Calculations on cesium dibromoiodide (R-3m) with r2SCAN+SOC yield an electron effective mass m* of 0.91 m0.

Calculations on AlRuZr (P31m) with optB88-vdW yield a DOS within ~0.4 eV of EF of 0.691 states/eV per atom.

With r2SCAN-L, we obtain for neutral Hf on the Zr site (site 2 of 2) in Hf3N6TaZr2 (P3m1) (48-atom supercell) a DOS within ~0.4 eV of EF of 0.280 states/eV per atom.

Calculations on a neutral O interstitial in NbTiV (P4/nmm) (24-atom supercell) with r²SCAN yield a maximum host-atom displacement Δr_max of 0.331 Å.

With HSE, we obtain for the (001) surface of BaSn2O3 (Imma) (15.4 Å film) a calculated minimum direct band gap of 1.729 eV.

With DFT-LDA, we obtain for a sheet of MnCoS2 (P-4m2) (1 layer) a work function Φ of 5.10 eV.

With r2SCAN+rVV10, we obtain for the (110) surface of MgRuCoGe (F-43m) (6.3 Å film) a spin polarisation near the Fermi level of -9.21 % and a highest spin moment of any atom of 1.600 μ_B.

Calculations on the (100) surface of Ga5Al7 (C2/m) (13.1 Å film) with MACE-MPA-0 (machine-learned potential) yield a surface energy of 0.63 J/m^2.